Calculated properties

| Formula | System | Theory | Remark | Result |
|---|---|---|---|---|
| 3C-SiC (F-43m) with As on 6.25% of the C sites (3.0×10²¹ cm⁻³) | periodic array of neutral dopants, at the undoped r2SCAN lattice | r2SCAN | not checked against measurements | mean linear lattice strain if the cell were freed 1.515 %; linear lattice strain per dopant density 5.01 Å³; calculated change in the band gap from the dopants' lattice strain alone 0.030 eV |
| InP (space group F-43m) doped with Ge to 1.2×10²¹ cm⁻³ (6.25% substitution of In) | periodic array of neutral dopants, at the undoped r2SCAN+rVV10 lattice | r2SCAN | not checked against measurements | mean linear lattice strain if the cell were freed -0.163 %; linear lattice strain per dopant density -1.33 Å³; calculated change in the band gap from the dopants' lattice strain alone 0.029 eV |
| InGaZnO4 (R3m) with F on 2.78% of the O sites (1.4×10²¹ cm⁻³) | crystal with Ga and Zn in separate layers, periodic array of neutral dopants, site beside 1 Ga and 3 Zn, at the undoped r2SCAN lattice, site symmetry m | r2SCAN | not checked against measurements; another form is close in energy, and other methods may prefer it | mean linear lattice strain if the cell were freed 0.306 %; lattice strain along c if the cell were freed 0.555 %; lattice strain perpendicular to c if the cell were freed 0.181 %; linear lattice strain per dopant density 2.24 Å³; calculated change in the band gap from the dopants' lattice strain alone -0.042 eV |
| SnO$_{2}$ (P42/mnm) heavily doped with Ce to 1.1×10²¹ cm⁻³ (4.17% substitution of Sn) | periodic array of neutral dopants, at the undoped r2SCAN lattice | r2SCAN | not checked against measurements | mean linear lattice strain if the cell were freed 0.415 %; lattice strain along c if the cell were freed 0.518 %; lattice strain perpendicular to c if the cell were freed 0.364 %; linear lattice strain per dopant density 3.61 Å³; calculated change in the band gap from the dopants' lattice strain alone -0.149 eV |
| 3C-SiC:N (F-43m, [N] = 1.5×10²¹ cm⁻³, 3.12% of Si sites) | periodic array of neutral dopants, at the undoped r2SCAN lattice, site symmetry 3m | r2SCAN | not checked against measurements | mean linear lattice strain if the cell were freed -0.267 %; linear lattice strain per dopant density -1.77 Å³; calculated change in the band gap from the dopants' lattice strain alone -0.005 eV |